DFT results

| Compound | Space group | Method | Remark | Bulk modulus K [GPa] |
|---|---|---|---|---|
| LiAgB₂S₄ | #82 | PET-OMat-S+D3(BJ) (machine-learned potential) | - | 88 |
| TaZrMn₄ | #216 | DFT-HSE06 | doubtful | 107 |
| Ca₄PbTe₅ | #139 | PET-OMAD-S (machine-learned potential) | - | 41 |
| Ti6Nb3NiPd2 | Cmmm | DFT-PBEsol | doubtful: it relaxed to a cell whose proportions differ from the given one's by over 8% | 157 |
| LaPdAs | #109 | DFT-PBEsol | - | 105 |
| Mo₃S₃Se₂Te | #156 | rVV10 | - | 52 |
| TaNb₂P₃ | #109 | DFT-PBEsol | - | 208 |
| Cd₂GeSiBi₄ | #82 | DFT-PBEsol | - | 41 |
| Sc₂O₂Te | #164 | DFT-PBEsol | - | 120 |
| MgNiAgIn | #216 | MACE-MPA-0 (machine-learned potential) | - | 88 |
| BiSbO3 | Pna21 | MACE-MPA-0 (machine-learned potential) | - | 19 |
| YNb₃Al₈ | #160 | DFT-PBEsol | - | 123 |